1. gallium aluminum phosphide (GaAl3P4) in P-43m, cubic, Fe interstitial defect, ordered alloy: DFT-HSE06 nearest-neighbor Fe-P distance (charge state +2) 2.36 Å, nearest-neighbor Fe-P distance (charge state +1) 2.37 Å